Computed values

At the transition-state theory on r2SCAN+rVV10 level, HfCl4 adsorbed on a full inhibitor layer of benzenethiol (bound by PhSH → C6H5S* + ½ H2; 2.0 per nm²), less one molecule per cell, on bare tungsten(110) (surface cell area 1.48 nm², p = 10 Pa) (remark: not checked against measurements; with estimated vibrations) shows a lg θ_eq for molecular adsorption at 250 °C, with no reactions considered of 0.0.

At the transition-state theory on optB88-vdW//r2SCAN+rVV10 level, bis(cyclopentadienyl)nickel adsorbed on a full inhibitor layer of (dimethylamino)trimethylsilane (bound by SiMe3(NMe2) + H* → SiC3H9* + C2H7N; 0.7 per nm²) on amorphous SiO2 with a methylated surface, used as a model of SiOCH, having 2.8 Si-CH3 and 1.4 OH per square nanometer (surface cell area 1.45 nm², p = 10 Pa) (remark: not checked against measurements; one patch of a glass that a learned potential made; the slab may have a lower form; with estimated vibrations) shows a lg θ_eq for molecular adsorption at 250 °C, with no reactions considered of -5.7.

At the transition-state theory on r2SCAN+rVV10 level, tricarbonyl(trimethylenemethane)ruthenium adsorbed on a full inhibitor layer of aniline (bound by aniline → aniline*; 3.3 per nm²), less one molecule per cell, on amorphous HfO2 with 6.7 F per nm² (1.19 nm² cell, gas at 10 Pa) (remark: not checked against measurements; one patch of a glass that a learned potential made; the slab has a lower form; with estimated vibrations) shows a lg θ_eq for molecular adsorption at 250 °C, with no reactions considered of -7.3.

According to transition-state theory on r2SCAN+rVV10, H2O adsorbed on a full inhibitor layer of butanoic acid (bound by nPrCOOH → C4H7O2* + ½ H2; 6.1 per nm²) on bare Cu(111) (1.48 nm² cell, gas at 10 Pa) (remark: this method missed its lab check on layers' densities and losses; includes a rearrangement of the surface; may be too slow, as its settled product isn't used) has a lg θ_eq for molecular adsorption at 250 °C, with no reactions considered of -5.4.

According to transition-state theory on r2SCAN+rVV10, RuO4 adsorbed on a full inhibitor layer of butanoic acid (bound by nPrCOOH → C4H7O2* + ½ H2; 5.6 per nm²), less one molecule per cell, on TiN(100) (clean surface) (surface cell area 1.78 nm², p = 10 Pa) (remark: not checked against measurements; with estimated vibrations) has a lg θ_eq for molecular adsorption at 250 °C, with no reactions considered of 0.0.